Simulation summary

crystal, symmetry, system, theory, remark, result
Ba2SrCl6, Immm, "(100) surface, 10.1 Å film", HSE06 hybrid DFT, -, valence band maximum below the vacuum level 7.12 eV
SrGa5, P6/mmm, -, PET-OMAD-S (machine-learned potential), -, K_0 46 GPa
GaAl2As2Sb, P1, "neutral Ga-on-As antisite (site 2 of 4), 48-atom cell, from the pure elements", r2SCAN meta-GGA, doubtful, defect formation enthalpy ΔH_f 2.58 eV
B2 ScZn(110) slab, Pm-3m, d_slab = 4.7 Å, HSE06 hybrid DFT, -, vacuum work function 3.71 eV
CoNiSi4, Pmmn, "Al substituting for Co, 1 in 4", r2SCAN meta-GGA, -, electronic density of states near the Fermi level (within about 0.4 eV) 0.301 states/eV per atom
hexagonal tricobalt nitride, -, "substitutional H on the N site, site fraction 1/6", LDA (VWN), -, electronic density of states near the Fermi level (within about 0.4 eV) 1.259 states/eV per atom; spin polarization near E_F -42.34 %; total magnetization of the cell 15.86 Bohr magnetons; largest single-site spin moment (m_max) 1.257 Bohr magnetons
Al2AsSb(11-20) slab, P3m1, d_slab = 10.4 Å, r2SCAN meta-GGA, -, valence band maximum below the vacuum level 5.23 eV
half-Heusler VRuSb(110) slab, -, d_slab = 12.7 Å, DFT (PBEsol), -, valence band maximum below the vacuum level 4.17 eV
Au2Zn3Sn2, P6_3/mmc, "substitutional Ga on the Au site (11-fold site), site fraction 1/12", HSE03, -, electronic density of states near the Fermi level (within about 0.4 eV) 0.299 states/eV per atom
Nd2Ni2Al, Immm, -, HISS, -, magnetic moment per atom 1.19 μB per atom
fluorite plutonium(IV) oxide, -, "substitutional P on the O site, dopant: P, 12.5%", WC, doubtful, electronic density of states near the Fermi level (within about 0.4 eV) 1.259 states/eV per atom; spin polarization near E_F 96.82 %
Y2MnNi3Ga4, P-4m2, "neutral Ni vacancy (5-fold site), 30-atom supercell", r2SCAN meta-GGA, -, average outward breathing displacement of the defect's nearest neighbours -0.046 Å; max. displacement of host atoms 0.159 Å
Pd3Al, I4/mcm, "substitutional Ge on the Al site, site fraction 1/8", HSE06 hybrid DFT, -, electronic density of states near the Fermi level (within about 0.4 eV) 0.327 states/eV per atom
TaW3, Immm, -, r²SCAN+rVV10+SOC, -, formation energy per atom -0.09 eV per atom
Y2MnAsO8(100) slab, I-4m2, d_slab = 7.1 Å, HSE06 hybrid DFT, -, largest single-site spin moment (m_max) 1.601 Bohr magnetons
ZrCu4Al, F-43m, "substitutional Si on the Al site, site fraction 1/4", r2SCAN meta-GGA, -, energy of substitution 1.14 eV